{"formula": "bare cubic TaN(100), distorted", "case": "surface Ta atom (bonded to 5 N, and to Cl of the adsorbate; 0.6 Å below the adsorbate-free surface's top heavy atom; one of 2 alike) beside intact adsorbed SiH2Cl2, coverage 0.65 per nm²", "xc": "RPBE ΔSCF on r2SCAN+rVV10 geometries", "remark": "its lab check passed, but had no case like this; the thin slab distorts; the surface is metastable, as it has a lower form; the slab is probably too thin, so it may be 0.4 eV off; at best metastable, as a reacted form is lower", "core-level Ta 4f7/2 binding-energy shift (relative to the substrate's own line) [eV]": -0.14}